Calculated properties

crystal, system, theory, remark, result
H at an interstitial site near the interface of nitrided SiO2 on 4H-SiC(11-20), "within amorphous SiO2, 2.1 Å off interface 1, attached to 1 N in charge state q = +1, to 1 Si in charge state q = -1", HISS, one site in one model; a metastable level in HSE06; its rebonding leaves an atom further out short of a bond; the same calculation in HSE06 missed its lab check, Fermi level above the 4H-SiC VBM at which charge states 0 and -1 have equal formation energy 2.21 eV
C_i near the Al2O3/4H-SiC(0001) interface, "depth 0.6 Å in the amorphous Al2O3 from interface 2 with the C-face (000-1) 4H-SiC, bonds to 1 C and 1 O when charged +2, to 1 Al, 1 C and 1 O when charged -4", HSE, one site in one model; a metastable level; includes a wider rearrangement of the stack; not converged with the cell's size; this method missed its lab check, Fermi level above the 4H-SiC VBM at which charge states -1 and -2 have equal formation energy 1.23 eV; EC − ε(-1/-2) of 4H-SiC 1.90 eV; Fermi level above the amorphous Al2O3 VBM at which charge states -1 and -2 have equal formation energy 3.62 eV; (-1/-2) charge transition level below the CBM of amorphous Al2O3 1.81 eV; Fermi level above the 4H-SiC VBM at which charge states -3 and -4 have equal formation energy 1.49 eV; EC − ε(-3/-4) of 4H-SiC 1.65 eV